Calculated properties

[RPBE] a single Cu adatom at a B step (with a triangular microfacet), with Ru in every second site of its edge, of Cu(111) (remark: the added element's arrangement is assumed): energy change on moving from the terrace to the foot of the step = -0.702 eV
[a collision-limit estimate on ωB97M(2)//PBE0-D3(BJ) with Lindemann falloff] gas-phase reaction SiH4 → SiH3 + H (remark: not checked against measurements): log10 of the upper-bound first-order rate constant (s⁻¹) at 300 °C under 100 Pa of N2 = -21.4
[LDA on r2SCAN+rVV10 geometries] interstitial O at the 180° domain wall on (010) in polar orthorhombic (Pca21) Hf0.5Zr0.5O2, with the tetragonal pattern reversed and the polar layers in register, which is locally Pbca, cations ordered in planes that alternate along c, charge -2, defect at (0.5, 0, 1) of the non-polar parent's cell, one defect per 53 Å² of wall, wall moving with oxygen crossing the cation plane (remark: not checked against measurements): domain-wall motion barrier without the defect, for the same wall area = 0.766 eV
[B2GP-PLYP-D3(BJ)//ωB97X-D3(BJ)] the gas-phase dissociative electron attachment e⁻ + MgMe2 → MgMe⁻ + CH3 (remark: not checked against measurements): thermochemical reaction threshold ΔE(0 K) = 1.85 eV
[HSE06 on r2SCAN+rVV10 geometries] Ca-doped monoclinic Hf0.5Zr0.5O2 (P21/c) with Ca on 3.12% of cation sites and charge-compensating vacancies on 1.56% of O sites, clamped to the polar phase's (111) plane at 0% biaxial strain, in its own lowest orientation, one quasi-random Zr16Hf15CaO63 cell (remark: not checked against measurements; the monoclinic phase is strongly distorted): calculated band gap (counting any defect levels) = 5.37 eV
[PBEsol ΔSCF on r2SCAN+rVV10 geometries] hydroxylated monoclinic HfO2(-111), with 2.3 terminal OH and 2.3 bridging OH per nm², surface Hf atom (bonded to 6 O, and to Br of the adsorbate; 1.6 Å below the adsorbate-free surface's top heavy atom; one of 3 alike) beside intact adsorbed HfBr4, coverage 0.76 per nm² (remark: its lab check passed, but had no case like this; its calibration, in a metal, may not carry over; at best metastable, as a reacted form is lower; a bond of the surface opens; less sure for a transition metal in a compound): Hf 4f7/2 binding energy (referenced to the vacuum level of the adsorbate-free surface, calibrated to one measured line) = 21.09 eV
[r2SCAN-D4/SMD//B3LYP-D4 with no outer waters] the aqueous equilibrium [BiF(H2O)7]²⁺ + F⁻ ⇌ [BiF2(H2O)5]⁺ + 2 H2O (remark: the same calculation in ωB97M-V/SMD missed its lab check; the method's mean absolute error on like measurements is 8.8 log units): lg K for complex formation at 25 °C = 20.1
[scalar-relativistic MP2] isolated neutral O–Sr diatomic system, lowest electronic state found, relative to the separate atoms (remark: not checked against measurements): interatomic potential at 0.45 Å = 868.2 eV, interatomic potential at 0.5 Å = 646.7 eV, interatomic potential at 0.6 Å = 376.9 eV, interatomic potential at 0.7 Å = 221.4 eV, interatomic potential at 0.8 Å = 128.2 eV, interatomic potential at 0.9 Å = 73.77 eV
[r2SCAN with HSE06 band edges] cuprite dicopper oxide, carbon on the oxygen site, with the pure elements as reservoirs (remark: not checked against measurements): formation energy with the Fermi level at midgap = 4.79 eV, q minimizing the formation energy E_f(q) at EF = Eg/2 above the VBM = 0.00 e
[LAK on r2SCAN geometries] amorphous InGaZnO4 quenched at 270 K/ps, O atom (bonded to 2 In and 2 Zn; 3.70 Å from the defect) at an O vacancy (charge 0; the missing O was bonded to 1 In, 1 Ga and 1 Zn; nearest metals Ga at 1.6 Å, In at 2.4 Å, Zn at 2.5 Å, Zn at 2.8 Å and In at 3.0 Å) (remark: such values missed their lab check; a learned potential made the glass; it may ionize in a larger cell): ¹⁷O quadrupole coupling constant (C_Q) = 2.32 MHz
[PBE0-D3(BJ)] gaseous YCl2(NCO): dipole moment = 0.60 D, energy of the highest-lying occupied molecular orbital = -8.71 eV, calculated HOMO-LUMO separation = 5.92 eV, zero-point vibrational energy = 39.3 kJ/mol, standard absolute molar entropy, 298 K = 386 J/(mol K), calculated harmonic wavenumber of the strongest IR absorption band = 2328 cm-1
[RPBE//r2SCAN+rVV10] hydroxylated MgO(111) bearing 13.1 bridging OH groups per nm², reaction O-H* + O-Mg(C5H5)* → (O)2Mg* + CpH (later ligand exchange; following O-H* + MgCp2 → O-Mg(C5H5)* + CpH; the grafted Mg is bonded to one O and two OH of the surface), 0.91 nm² cell (remark: r2SCAN+rVV10 missed its lab check on barriers; no saddle was found): forward activation energy = 1.85 eV